Simulation summary

Ag dissolved in hexagonal Pd₂Si (P-62m, #189) (chemical-potential range limited by precipitation of the pure elements or by vacancies forming spontaneously, without other compounds as competing phases) was studied in DFT (r2SCAN) (remark: this method missed its lab check), where its Pd-rich equilibrium activation enthalpy of diffusion via V_Pd, with its most stable site as the zero of energy equals 4.05 eV and its equilibrium Ea for Pd-vacancy-assisted diffusion from the ground-state site, Si-rich equals 1.74 eV.